First-principles data

HfZr₂Zn₃ (101) surface in P4/mmm, No. 123, 12.4 Å thick film
functional: r2SCAN
N(E) within ~0.2 eV of EF: 0.771 states/eV per atom

Nb₃S in Pm3̄n, No. 223
functional: RPA@r2SCAN
enthalpy of formation: -0.24 eV atom⁻¹

CoPtCuAl₅ (110) surface in P4mm, No. 99, 8.0 Å thick film
functional: HSE12s
net magnetization: 0.20 μB per atom

Mg₅RhAg in P4/mmm, No. 123, neutral Mg monovacancy (11-fold site), 28-site supercell, all Δμ = 0 relative to the elemental phases
functional: HSE06
remark: doubtful: it includes the strain energy of another functional's geometry
defect formation energy: 0.51 eV